## ordered Cs0.5K0.5InF3 (space group R3)
RS-DDH results
calculated VBM–CBM gap: 5.49 eV

## BiCa2Pb2SbSe (space group I4mm)
PET-MAD-S 1.6 (machine-learned potential) results
formation energy per atom: -0.70 eV/atom

## TiSn4S10 (space group P-3m1)
r2SCAN+rVV10 results
remark: doubtful: it includes the strain energy of another functional's geometry
formation energy per atom: -0.76 eV/atom

## Al2CaTe4 (space group P-42m)
r²SCAN results
formation energy per atom: -0.84 eV/atom